Simulation summary

| formula | space group | system | functional | remark | energy of substitution [eV] |
|---|---|---|---|---|---|
| ZrMo2B4 | C2/m | Ta substituting for Mo, 1 in 10 | HSE06 | - | -1.06 |
| Au2AgIn2Sn | P-4m2 | substitutional Li on the Au site, 1 of 8 replaced | r2SCAN+rVV10 | - | 0.36 |
| Ag3AsO4 | P-43n | substitutional Sc on the As site, 1 of 4 replaced | r2SCAN+SOC | - | -2.44 |
| RuAl2 | I4/mmm | Ti substituting for Al, 1 in 18 | BEEF-vdW | - | 0.56 |
| ordered InP0.125As0.375Sb0.5 | Cm | substitutional Ge on the Sb site (site 2 of 4), 1 of 12 replaced | MS0 | doubtful: it includes the strain energy of another functional's geometry | 0.68 |
| In2Ga5P2As5 | P1 | substitutional Cd on the In site (next to 4 As), 1 of 4 replaced | PET-MAD-S 1.6+D3(BJ) (machine-learned potential) | - | 0.69 |
| Nb4GaC2P | P-6m2 | substitutional Sn on the Ga site, 1 of 4 replaced | PBEsol | - | 0.26 |
| Y2Zn5Si | P21/m | Cu substituting for Zn (3-fold site), 1 in 20 | HSE06 | - | 0.19 |
| ordered CuIn0.5Al0.5O2 | P2/m | substitutional N on the O site (next to 1 Al, 1 Cu and 2 In), 1 of 16 replaced | MACE-MPA-0 (machine-learned potential) | - | 3.83 |
| BiAlO3 | P4mm | substitutional Hg on the Al site, 1 of 8 replaced | PBEsol | - | 8.64 |
| Sc3InC | R-3m | substitutional B on the C site, 1 of 7 replaced | WC | doubtful: it includes the strain energy of another functional's geometry | 1.72 |
| Mg3Y2Cu | R-3m | Co substituting for Cu, 1 in 4 | r2SCAN | doubtful | 1.12 |